Within HSE, a Si dopant on a P site in tetragonal ordered In0.5Al0.5P (space group No. 115) (remark: not checked against measurements) is found to have a lowest stable defect charge state of -1 e.
A Ta dopant on an Al site in luzonite-type Ga0.75Al0.25As (an ordered alloy) was studied in HSE, where its lowest stable defect charge state equals 0.00 e.
Within HSE, a Pt interstitial in ordered Hf0.5Zr0.5O2 (space group No. 4) (an ordered alloy) (remark: a further charge may be stable; a lower state may be missing; the guest may have taken a host atom's site; this method missed its lab check) is found to have a lowest stable defect charge state of -4 e.
Within HSE, a Ce dopant on an Al site in monoclinic Al7BN8 (space group No. 8) (an ordered alloy, on the 4b site with 4 N neighbours at a mean 1.90 Å) (remark: the carriers may be the host's own; a charge may not be stable; not checked against measurements) is found to have a lowest stable defect charge state of -2 e.
Within DD-RSH-CAM, a P interstitial in orthorhombic HfO2 (space group No. 29) (remark: a lower state may be missing; the guest may have taken a host atom's site; this method missed its lab check) is found to have a lowest stable defect charge state of -3 e.
Within r2SCAN+rVV10 with HSE06 band edges, a Fe interstitial in 2H-MoTe2 (space group No. 194) (remark: a lower state may be missing; a further charge may be stable; a charge may not be stable) is found to have a lowest stable defect charge state of -1 e.
La on C's site in Si2CN4 (space group Aea2) was studied in r2SCAN with HSE06 band edges (remark: a further charge may be stable; the carriers may be the host's own; a charge may not be stable; this method missed its lab check), where its lowest stable defect charge state equals -2 e.
Within HSE, a Fe dopant on a Si site in zircon-type ZrSiO4 (remark: this method missed its lab check) is found to have a lowest stable defect charge state of -2 e.